r²SCAN+rVV10 gives the reaction Ge-Ge + H2S → Ge-SH + H-Ge of one molecule with one Ge-Ge bond in GeSe in non-crystalline form (with the molecule sitting beside a chosen 2.72 Å Ge–Ge bond, before reaction, whose attacked Ge is bonded to 2 Se and 1 Ge and whose leaving Ge is bonded to 2 Se and 2 Ge at 114°, 115° and 127° to it) (remark: a learned potential made the glass; other bonds change too) a Ge(attacked)–Ge(leaving) distance of 2.56 Å, an internuclear distance r between the attacked germanium and the sulfur of the attacking molecule of 2.52 Å, a distance between the attacking molecule's sulfur and the transferring hydrogen of 1.36 Å and a distance between the leaving-group germanium and the transferring hydrogen of 2.68 Å.